## platinum dinitride (PtN$_{2}$) in No. 205, Na replacing Pt (NaPt), 1 in every 8 substituted
PBEsol results
substitution energy E$_{sub}$: 2.45 eV

## Nb$_{5}$Te$_{4}$ in No. 87, Na replacing Nb (NaNb) (12-fold site), 1 in every 15 substituted
PET-OMat-S (machine-learned potential) results
substitution energy E$_{sub}$: 2.20 eV